{"compound": "CaMgAg5", "space_group": "I-4m2, #119", "method": "r2SCAN", "energy of formation [eV/atom]": -0.2}